Calculated properties

[LAK on r2SCAN geometries] amorphous In-Ga-Zn-O (In:Ga:Zn = 1:3:2), O atom (bonded to 2 Ga and 1 Zn; 3.44 Å from the defect) at interstitial H (charge -1; as a hydroxyl; nearest metals Zn at 2.4 Å, Zn at 2.5 Å, Zn at 2.8 Å, In at 2.9 Å and Ga at 2.9 Å) (remark: such values missed their lab check; a learned potential made the glass; metals trap two of the electrons, and in HSE06 such forms are almost never as stable as charge +1): ¹⁷O QCC (C_Q) = 4.72 MHz
[LAK on r2SCAN geometries] amorphous In-Ga-Zn-O (In:Ga:Zn = 1:1:4), O atom (neighbours Ga at 1.88 Å (which has 3 O), Zn at 1.95 Å (4 O), Zn at 2.01 Å (4 O), In at 2.39 Å (5 O); 2.67 Å from the defect) at an O vacancy holding one H (charge -1; as H on metal; the missing O was bonded to 1 In, 1 Ga and 1 Zn; nearest metals Ga at 2.0 Å, In at 2.1 Å, Zn at 2.4 Å, In at 3.2 Å and Zn at 3.5 Å) (remark: such values missed their lab check; a learned potential made the glass; it may ionize in a larger cell; metals trap two of the electrons, and in HSE06 such forms are almost never as stable as charge +1): ¹⁷O QCC (C_Q) = -2.19 MHz, quadrupole asymmetry parameter η = 0.21
[DFT-r2SCAN] amorphous In-Ga-Zn-O (In:Ga:Zn = 2:1:1), O atom (bonded to 3 In at 2.07 to 2.12 Å), quenched, defect-free, sample ID 3 (remark: such values missed their lab check; a learned potential made the glass): ¹⁷O QCC (C_Q) = 2.83 MHz, quadrupole asymmetry parameter η = 0.26
[DFT-r2SCAN] amorphous InGaZnO4, O atom (neighbours Ga at 2.02 Å (which has 5 O), In at 2.06 Å (5 O), In at 2.12 Å (5 O), Zn at 2.40 Å (5 O); 2.55 Å from the defect) at an O vacancy holding two H (charge 0; as two H on metals; the missing O was bonded to 1 In, 1 Ga and 1 Zn; nearest metals Ga at 1.8 Å, Zn at 2.2 Å, In at 2.3 Å, Zn at 2.8 Å and Ga at 3.6 Å) (remark: such values missed their lab check; a learned potential made the glass; includes a lasting rearrangement of the glass): ¹⁷O QCC (C_Q) = 4.07 MHz, quadrupole asymmetry parameter η = 0.13
[DFT-r2SCAN] amorphous indium-gallium oxide (1:1 In:Ga), O atom (bonded to 3 In and 1 Ga; 2.90 Å from the defect) at an O vacancy holding one H (charge +1; as H on metal; the missing O was bonded to 3 In and 1 Ga; nearest metals Ga at 1.9 Å, In at 2.2 Å, In at 2.5 Å, In at 2.8 Å and In at 3.2 Å) (remark: such values missed their lab check; a learned potential made the glass): ¹⁷O QCC (C_Q) = 2.01 MHz, quadrupole asymmetry parameter η = 0.75
[DFT-r2SCAN] amorphous indium-gallium oxide (2:1 In:Ga), O atom (bonded to 3 In and 1 Ga; 3.95 Å from the defect) at an O vacancy (charge +2; the missing O was bonded to 2 In and 2 Ga; nearest metals Ga at 2.2 Å, In at 2.6 Å, In at 2.7 Å, Ga at 2.7 Å and Ga at 3.4 Å) (remark: such values missed their lab check; a learned potential made the glass): ¹⁷O QCC (C_Q) = -2.65 MHz, quadrupole asymmetry parameter η = 0.22
[HSE06 on r2SCAN geometries] amorphous In-Ga-Zn-O (In:Ga:Zn = 1:2:1), O atom (bonded to 1 In and 2 Ga at 1.85 to 2.08 Å), quenched, defect-free, sample ID 3 (remark: such values missed their lab check; a learned potential made the glass): ¹⁷O QCC (C_Q) = 5.09 MHz
[HSE06 on r2SCAN geometries] amorphous In-Ga-Zn oxide (In:Ga:Zn = 1:3:6), O atom (bonded to 4 Zn; 2.96 Å from the defect) at an O vacancy holding two H (charge 0; as two H on metals; the missing O was bonded to 1 Ga and 3 Zn; nearest metals Ga at 1.9 Å, Zn at 2.0 Å, Zn at 2.0 Å, Zn at 2.3 Å and Ga at 3.4 Å) (remark: such values missed their lab check; a learned potential made the glass): ¹⁷O QCC (C_Q) = -3.37 MHz
[DFT-r2SCAN] amorphous indium-gallium oxide (3:1 In:Ga), O atom (bonded to 4 In; 3.04 Å from the defect) at an O vacancy holding one H (charge -1; as H on metal; the missing O was bonded to 4 In; nearest metals Ga at 1.6 Å, In at 2.2 Å, In at 2.3 Å, In at 2.6 Å and In at 3.7 Å) (remark: such values missed their lab check; a learned potential made the glass; it may ionize in a larger cell; metals trap two of the electrons, and in HSE06 such forms are almost never as stable as charge +1): ¹⁷O QCC (C_Q) = 1.64 MHz, quadrupole asymmetry parameter η = 0.48
[HSE06 on r2SCAN geometries] amorphous In-Ga-Zn-O (In:Ga:Zn = 3:1:1), O atom (bonded to 4 In at 2.15 to 2.31 Å), quenched, defect-free, sample ID 2 (remark: such values missed their lab check; a learned potential made the glass; the sign means little, as η is near 1): ¹⁷O QCC (C_Q) = 2.18 MHz
[LAK on r2SCAN geometries] amorphous In-Ga-Zn oxide (In:Ga:Zn = 4:2:3), O atom (bonded to 2 In and 2 Zn at 1.90 to 2.27 Å), defect-free, quenched sample 1 (remark: such values missed their lab check; a learned potential made the glass; the sign means little, as η is near 1): ¹⁷O QCC (C_Q) = -1.17 MHz
[DFT-r2SCAN] amorphous indium-zinc oxide (1:3 In:Zn), O atom (of a hydroxyl; neighbours Zn at 1.99 Å (which has 4 O), Zn at 2.01 Å (4 O), Zn at 2.02 Å (4 O); H at 0.995 Å; 1.0 Å from the defect) at interstitial H (charge +1; as a hydroxyl; nearest metals Zn at 2.5 Å, Zn at 2.5 Å, Zn at 2.5 Å, Zn at 2.6 Å and Zn at 2.7 Å) (remark: such values missed their lab check; a learned potential made the glass): ¹⁷O QCC (C_Q) = -4.24 MHz, quadrupole asymmetry parameter η = 0.62